DFT results

According to rev-vdW-DF2, CHCH₂CH₂C_ads on ruthenium (0001) (remark: this method missed its lab check) has a reaction energy of formation from gaseous CH₄ and gaseous H₂ of 2.59 eV.

At the rev-vdW-DF2 level, F-precovered Mo(110) (7.1 F per nm²) with adsorbed BH₂ (1.12 nm² cell) (remark: this method missed its lab check on clean surfaces; the layer rearranges into a higher form than its reference, and a lower one may exist) shows a reaction energy of formation from gaseous BH₃ and gaseous H₂ of -1.99 eV and a change in adsorption energy relative to the clean surface (positive = weaker binding) of 0.47 eV.

At the DD-PBE0 level, the nitrogen-on-oxygen substitutional defect in InGaZnO₄ (amorphous) (at an O site originally bonded to Ga at 1.86 Å, In at 2.17 Å, Zn at 2.18 Å, Zn at 2.19 Å, Fermi level at the conduction band minimum, against ½N2 and ½O2) (remark: a learned potential made the glass; not checked against measurements, and a related check on crystals missed; a single hole may be bound too weakly; one site in one model) shows a formation energy of the defect in the 0 charge state of 4.45 eV.

According to rev-vdW-DF2, SiHCl₂* on Si-terminated tetragonal MoSi₂(112) with Mo* preadsorbed at 19.4 nm⁻² (1.24 nm² cell) (remark: this method missed its lab check on clean surfaces; a pose with a barely broken bond is lower; an adsorbed state may be short-lived) has an energy of formation from HCl(g), SiH₄(g) and H₂(g) of -4.29 eV.

According to RPBE//rev-vdW-DF2, CH₃N(CH₂)CH₂/IrAl(110) with mixed Al/Ir termination (remark: the same calculation in rev-vdW-DF2 missed its lab check) has an energy of formation from CH₄(g), NH₃(g) and H₂(g) of 3.55 eV.

According to rev-vdW-DF2, MoO(HCl)(NH2) adsorbed on Mo/N-terminated β-Mo2N(001) (remark: this method missed its lab check; some starts fell apart, so it may be short-lived) has a formation energy with Mo(s), HCl(g), NH₃(g), H₂O(g) and H₂(g) as reference species of -1.48 eV.

According to rev-vdW-DF2, H adatom on Ir(111) precovered with 7.8 O atoms per nm² (1.03 nm² cell) (remark: this method missed its lab check on clean surfaces) has a formation energy w.r.t. H₂ gas of -0.09 eV and a change in adsorption energy relative to the clean surface (positive = weaker binding) of 0.41 eV.

At the optB88-vdW//rev-vdW-DF2 level, ring-C6 adsorbed on Rh(211) (ring-C6: a ring of bare carbon atoms) (remark: the same calculation in rev-vdW-DF2 missed its lab check) shows a reaction energy of formation from gaseous CH₄ and gaseous H₂ of 10.41 eV.

At the DFT-r2SCAN level, O_i in a-In-Ga-Zn-O (In:Ga:Zn = 4:1:1) (at a site where it rests at charge 0 as a peroxide ion, with O bonded to In at 2.12 Å, Ga at 2.18 Å, and O bonded to Zn at 1.97 Å, In at 2.12 Å, Fermi level at the conduction band minimum, against ½O2) (remark: a learned potential made the glass; not checked against measurements, and a related check on crystals missed; a single hole may be bound too weakly; one site in one model; includes a lasting rearrangement of the glass; a lower form of another sort isn't counted) shows a formation energy of the defect in the -1 charge state of 0.09 eV.

According to DD-PBE0, the F_O defect in a-In-Ga-O (In/Ga = 1/2) (at an O site originally bonded to Ga at 1.87 Å, Ga at 1.88 Å, Ga at 2.04 Å, Fermi level at the conduction band minimum, against ½F2 and ½O2) (remark: a learned potential made the glass; not checked against measurements; one site in one model) has a formation energy of the defect in the +1 charge state of 0.25 eV and a formation energy of the defect in the -1 charge state of 0.72 eV.

According to DFT-HSE06, an O vacancy near the interface of amorphous SiO2 on amorphous InGaZnO4 (0.7 Å into the amorphous InGaZnO4 from interface 2, at a site bonded to 1 In + 1 Si + 1 Zn, Fermi level at the VBM of amorphous InGaZnO4, against O2 molecules) (remark: one site in one model; a lower structure may be missing; not checked against measurements) has a formation energy, charge state +2 of -1.54 eV.

According to r²SCAN+rVV10//rev-vdW-DF2, CH₃CH₂CH₂C_ads on platinum (111) (remark: the same calculation in rev-vdW-DF2 missed its lab check) has a reaction energy of formation from gaseous CH₄ and gaseous H₂ of 2.01 eV.